* adsorbed CHCH(O)CHC on Ru(0001): r²SCAN+rVV10//rev-vdW-DF2 (remark: the same calculation in rev-vdW-DF2 missed its lab check) ΔE$_{form}$ with CH$_{4}$, H$_{2}$O and H$_{2}$ gases as the energy reference 4.54 eV